Calculated properties

Cs2MgZnAg2S4 [No. 21]
functional: r²SCAN-L
CsMgAgS2–CsZnAgS2 mixing energy (Cmme endmembers as reference): -2.508 meV per atom